At the PET-OMat-S (machine-learned potential) level, RbCO3 (space group R-3c) (-3.6% (11-20) biaxial strain) (remark: doubtful: the result may have an error that comes from the set-up or the analysis; without LO-TO splitting) shows a highest phonon wavenumber at q = 0 (without LO–TO splitting) of 1374 cm⁻¹.